Simulation summary

Q: What does DFT (LDA) give for (Ga, Ta) co-doped monoclinic ZrO2 (P21/c) with 12.5% Ga and 12.5% Ta on the cation sites (stress-free, Zr24Ga4Ta4O64 SQS supercell, one configuration) (remark: not checked against measurements)?
A: The smallest of the three pseudocubic lattice parameters is 5.037 Å, the intermediate edge length of the pseudocubic cell is 5.092 Å and the long-axis lattice parameter of the pseudocubic cell is 5.240 Å.